Computed values

| compound | space group | case | theory | remark | static relative permittivity |
|---|---|---|---|---|---|
| CdZn3S3Se | R3m | - | PBEsol | doubtful | 9.7 |
| YGa₄AlN₆ | P3m1 | - | r²SCAN | - | 11.1 |
| BNbO4 | F-43m | +2% biaxial strain in the (001) plane | r²SCAN | - | 5.6 |
| YCuOSe | P4/nmm | at 7.5 GPa | PBEsol | - | 16.2 |
| Cs₂NaRhF₆ | Fm3̄m | - | r²SCAN | - | 6.0 |
| Cs₂NaIrCl₆ | Fm3̄m | uniaxially strained by +0.8% along [110] | r²SCAN+D3(BJ) | - | 5.9 |
| In₂TeS | Pmn2₁ | uniaxially strained by -1% along [001] | r²SCAN | - | 14.8 |
| KNa₂LaI₆ | R3 | (0001) in-plane biaxial strain of +1.5%, no out-of-plane cell relaxation | r²SCAN | - | 6.8 |
| NaLu₂NbO₆ | R3 | - | PBEsol | - | 15.4 |
| Fr2Na3ICl4 | Cm | - | r²SCAN | - | 6.5 |
| Na₂TeSOF₄ | Cm | - | r²SCAN | - | 6.6 |
| MgCdPt₂O₆ | R3 | in the MgZnPt₂O₆ lattice | r²SCAN | - | 12.4 |
| Cs₂AuAs | Cmcm | - | PBEsol | doubtful | 14.2 |
| Mg₃PI₃ | Pm | - | PBEsol | - | 7.2 |
| Be₅Se₂Te₃ | I4̄m2 | - | r²SCAN | - | 8.1 |
| NaSnCl₃ | R3c | - | r²SCAN | - | 6.9 |